When Ca on Ga's site in β-Ga2O3 (C2/m) (charge -1, on the Ga site with 6 O at 1.94 to 2.07 Å, atom: Ga with 6 O at 1.89 to 2.07 Å, 3.1 Å from the defect) is calculated with r2SCAN meta-GGA, the Bader charge of Ga (ground state) is 1.99 e and the change in the Bader charge of Ga (from the perfect crystal) is -0.01 e.
We ran r2SCAN meta-GGA on an O vacancy in IGZO (InGaZnO4) (P2/m, no. 10) (Ga and Zn ordered in rows, charge 0, on the O site with 2 Ga at 1.88 to 2.15 Å and 2 Zn at 1.97 Å, atom: Ga with 4 O at 1.95 to 2.19 Å, 1.6 Å from the defect) (remark: the vacancy's electrons may be shared out unevenly) and found that its Bader charge of Ga (ground state) is 1.30 e and its change in the Bader charge of Ga (from the perfect crystal) is -0.63 e.